With r2SCANh, we obtain for Rb4NaLu3Ta2O12 (space group P2_12_12) an enthalpy of formation of -2.94 eV per atom.